Computed values

| Formula | Method | Remark | Thermochemical threshold at 0 K [eV] |
|---|---|---|---|
| the gas-phase dissociative ionization e⁻ + Ru(PMe3) → Ru + PMe3⁺ + 2 e⁻ | CCSD(T)//ωB97X-D3(BJ) | not checked against measurements; an atom's spin-orbit lowering may be too small | 9.46 |